Q: What does r2SCAN meta-GGA give for vacancy-mediated Zn diffusion in tungsten hemicarbide in P-31m, no. 162 (on W's site, paired with a vacancy of W)?
A: The Bader charge of Zn in the lowest-energy configuration is 0.37 e, the magnetic moment of the zinc atom in the minimum-energy configuration is 0 Bohr magnetons, the ΔV<sub>rel</sub> (ground state) is -2.4 Å3, the minimum Zn-C distance in the ground state is 1.98 Å and the minimum Zn-W distance in the ground state is 2.56 Å.

Task: estimate the PBEsol on HSE06 geometries result for the Cl-Mg pair (Cl<sub>O</sub>–Mg<sub>Zr</sub>) in baddeleyite (zirconium(IV) oxide) (charge -2, spin 1/2, on the O site with 3 Zr at a mean 2.09 Å, about C1 symmetry, nucleus: Zr with 7 O at 2.03 to 2.28 Å, 3.98 Å from the atom with the most spin).
Answer: integrated spin magnetization in the atom's Voronoi volume 0.033 electrons

Task: estimate the r2SCAN meta-GGA result for a Ga atom (bonded to 4 O; 2.52 Å from the defect) at an O vacancy (charge +2; the missing O was bonded to 1 In and 2 Ga; nearest metals In at 2.0 Å, Ga at 2.3 Å, Ga at 2.5 Å, Ga at 3.5 Å and Ga at 3.7 Å) in a-In–Ga–Zn–O with cation ratio In:Ga:Zn = 2:3:1 (remark: not checked against measurements; a learned potential made the glass; includes a lasting rearrangement of the glass; without the cell's charged background, about 0.2 eV higher per unit of positive charge; with the core hole its sign may differ).
Answer: initial-state Ga 1s core-level binding energy shift relative to the Ga average in the defect-free film 0.59 eV and initial-state contribution to the Ga 1s binding energy shift, referenced to the same atom with no defect present 0.15 eV

Q: What does HSE06 hybrid DFT give for a Ge vacancy near the interface of SiO2 on Si0.5Ge0.5(001) strained to Si (2.0 Å into the Si0.5Ge0.5 from interface 2, at a site bonded to 1 Ge + 3 Si) (remark: one site in one model; the defect moves or rebonds away from this site)?
A: The net spin polarization N↑ − N↓ in charge state -2 is 0.00 Bohr magnetons and the smallest Si-Si interatomic distance across the vacant site (charge state -2) is 2.39 Å.

Task: estimate the HSE06 ΔSCF on r2SCAN+rVV10 geometries result for a Ti atom (in C6H18N3Ti; bonded to 3 N, and to 3 O of the surface) of the adsorbed product of the step O-H* + Ti(NMe2)4 → O-Ti(NMe2)3* + HNMe2 on hydroxylated β-Ga<sub>2</sub>O<sub>3</sub>(010) at a terminal OH coverage of 5.8 nm⁻² and a bridging OH coverage of 5.8 nm⁻² (coverage 0.73 per nm²) (remark: its lab check passed, but had no case like this; its calibration, in a metal, may not carry over; the product may have lower forms; less sure for a transition metal in a compound).
Answer: binding energy E<sub>b</sub> of the titanium 2p3/2 level with respect to the vacuum level of the surface without adsorbates (calibrated to one measured line) 461.69 eV

Task: estimate the PBEsol on HSE06 geometries result for the N-N pair (N<sub>O</sub>–N<sub>O</sub>) in rutile tin(IV) oxide (charge +2, spin 1, about C1 symmetry, nucleus: Sn with 5 O at 2.00 to 2.06 Å and 1 N at 2.26 Å, 3.17 Å from the atom with the most spin) (remark: the isotropic part lacks core polarization).
Answer: ¹¹⁹Sn isotropic hyperfine parameter -425 MHz and anisotropic ¹¹⁹Sn hyperfine coupling constant b (A∥ = a + 2b) -18.6 MHz

Task: estimate the HSE06-D3(BJ)//r2SCAN+rVV10 result for the reaction O-Ni(acac)* + H2S → O-Ni(SH)* + Hacac (co-reactant's ligand exchange; following O-H* + Ni(acac)2 → O-Ni(acac)* + Hacac; the grafted Ni is bonded to one O and one OH of the surface) on α-cristobalite SiO2(101) with 4.9 single silanols per nm² (1.63 nm² cell) (remark: not checked against measurements).
Answer: adsorption energy prior to reaction, negative for binding -0.53 eV, energy of reaction between isolated reactants and isolated products 0.80 eV, energy of the separated products relative to the separated reactants, at the best site found 0.70 eV, energy change from separated reactants to products still adsorbed on the surface -0.29 eV and desorption energy of the gaseous product 1.09 eV

Task: estimate the r2SCAN on HSE06 geometries result for a Ta dopant on a Ga site in gallium monoarsenide (charge +1, spin 1/2, about D2d symmetry, nucleus: As with 3 Ga at 2.48 to 2.50 Å and 1 Ta at 2.50 Å, 2.5 Å from the atom with the most spin, mean of 4 alike) (remark: the isotropic part lacks core polarization; in a test radical the isotropic part was over 25% off the all-electron value).
Answer: ⁷⁵As isotropic hfcc -35.2 MHz and ⁷⁵As anisotropic HFCC (A∥ − A<sub>iso</sub>)/2 -3.02 MHz

Q: What does HSE06 ΔSCF give for an O atom (bonded to 3 Al at 1.72 to 1.91 Å; 2.6 Å from the defect's centre; 5.3 Å into the amorphous Al2O3 from the interface) at an O vacancy (charge +2; 5.2 Å into the amorphous Al2O3 from the interface) in a stack of amorphous Al2O3 on amorphous SiO2 (remark: atoms' shifts narrowly missed their lab check; one small model of the interface; includes a wider rearrangement of the stack)?
A: The O 1s chemical shift from the average binding energy in the bulk-like region of the amorphous Al<sub>2</sub>O<sub>3</sub> in the absence of the defect is 0.63 eV.

Q: What does RPBE on rescaled r2SCAN geometries give for the Mn–Mn solute pair (both atoms on Mo lattice sites) in molybdenum in Im-3m, no. 229 (108-site supercell, 2.78 Å apart, on lattice sites 2.73 Å apart, sharing no host neighbours, parallel moments) (remark: the same calculation in r2SCAN missed its lab check on indium's pairs in Cu and Ag; the functionals find different magnetic states)?
A: The E<sub>b</sub> (positive if bound) is 0.079 eV.

Task: estimate the transition-state theory on PBEsol result for In/Rh(111) (single adatom, B step, triangular microfacet) (remark: the same calculation in r2SCAN+rVV10 missed its lab check on barriers).
Answer: single-path rate of adatom descent at the step via the hopping mechanism at 25 °C 670000 s⁻¹, single-path rate of adatom descent at the step via the hopping mechanism at 100 °C 1.2e+07 s⁻¹, single-path rate of adatom descent at the step via the hopping mechanism at 250 °C 3.2e+08 s⁻¹ and single-path rate of adatom descent at the step via the hopping mechanism at 400 °C 2e+09 s⁻¹

Q: What does binary-encounter-Bethe (BEB) theory on Hartree-Fock orbitals with an ωB97M-V threshold give for gaseous SiCl2(SMe) (name: dichloro(methanethiolato)silicon) (remark: this method missed its lab check)?
A: The σ<sub>max</sub> (total electron-impact ionization) is 15.3 Å².

Q: What does r2SCAN molecular dynamics give for one impact of a neutral 25 eV Ne atom on fluorinated monoclinic HfO<sub>2</sub>(-111) with 18.3 × 10¹⁴ F atoms/cm² (incident along the normal, on a line that passes 1.14 Å from F 1.0 Å above the top and 1.30 Å from Hf 0.5 Å below the top, slab at 0 K, depths below the host's highest atom, negative above it) (remark: one trajectory, not a mean)?
A: The change in potential energy ΔU at t = 0.8 fs is 0.00 eV, the change in potential energy ΔU at t = 5 fs is 0.16 eV, the change in potential energy ΔU at t = 9.3 fs is 1.93 eV, the change in potential energy ΔU at t = 13.9 fs is 5.60 eV, the change in potential energy ΔU at t = 19.1 fs is 3.99 eV and the change in potential energy ΔU at t = 24.7 fs is 9.93 eV.

Q: What does rev-vdW-DF2 give for dissociation of adsorbed (CH3)2NNH2 into adsorbed N(CH3)2 and NH2 on Ir(111) with 1.9 cyclopentadienyl (Cp) per nm² already adsorbed (1.61 nm² surface supercell) (remark: this method missed its lab check on clean surfaces' barriers; the layer has a lower arrangement that the search missed; the clean surface's cell may differ in width)?
A: The E<sub>TS</sub>(covered) − E<sub>TS</sub>(clean), both relative to the gas phase is 0.53 eV.

Q: What does DFT (PBEsol) give for the band of the O-H stretch of hydrogen-bonded OH bonded to Si (4 modes per cell) at the reacting site before the step O-H* + Hf(NMe2)4 → O-Hf(NMe2)3* + HNMe2 on β-Si<sub>3</sub>N<sub>4</sub>(0001) surface terminated with 6.0 OH and 6.0 NH per nm² (1.5 nm² cell) (remark: not checked against measurements; rough, from few k-points)?
A: The absolute IR intensity A per cell (E ∥ surface, both directions summed) is 5200 km/mol.

Task: estimate the PBEsol ΔSCF on r2SCAN+rVV10 geometries result for an I atom (bonded to 3 W of the surface) of reacted TiI4 (split into I3Ti (on W) and I (on W)) on clean (110) surface of tungsten (coverage 0.88 per nm²) (remark: its lab check passed, but had no case like this; other products may be lower).
Answer: I 3d5/2 BE (vs. E<sub>F</sub>, one-point calibration to experiment) 620.45 eV